rev-vdW-DF2 run on elementary step SiHOC(CH3)(CHC(CH3)(O))* → SiOC(CH3)(CHC(CH3)(O))* + H* over the Ru(10-11) slab (remark: the saddle is mainly another motion than the bond's breaking) finished: Si-H distance in the transition state (breaking bond) = 1.55 Å, magnitude of the transition state's imaginary frequency (rigid slab) = 158 cm-1, net Bader charge on the adsorbate in the transition state = -0.33 e, zero-point correction to the forward barrier = -0.04 eV
rev-vdW-DF2 run on reaction of adsorbed Si3H8 with adsorbed I to give adsorbed SiH3SiH2SiH2 and HI on the Si-terminated hexagonal MoSi2(10-11) surface (remark: the surface itself rearranges; the barrier may be too low, as DFT didn't follow the whole path) finished: Si-H distance in the transition state (breaking bond) = 2.24 Å, H-I distance in the transition state (forming bond) = 1.75 Å, magnitude of the transition state's imaginary frequency (rigid slab) = 106 cm-1, net Bader charge on the adsorbate in the transition state = -0.13 e, zero-point correction to the forward barrier = -0.07 eV
rev-vdW-DF2 run on SiH4* dissociation to SiH3* + H* on the (111) face of Si-terminated NiSi2 carrying 1.7 PF3 per nm², 1.15 nm² cell finished: Si-H distance in the transition state (breaking bond) = 1.75 Å, magnitude of the transition state's imaginary frequency (rigid slab) = 552 cm-1, net Bader charge on the adsorbate in the transition state = -0.23 e, zero-point correction to the forward barrier = -0.06 eV
rev-vdW-DF2 run on HfSi(210) surface reaction SiH3F* → SiH2F* + H* (Si-terminated slab, cell edges b < c < a) finished: Si-H distance in the transition state (breaking bond) = 1.97 Å, magnitude of the transition state's imaginary frequency (rigid slab) = 544 cm-1, net Bader charge on the adsorbate in the transition state = -0.85 e, zero-point correction to the forward barrier = -0.09 eV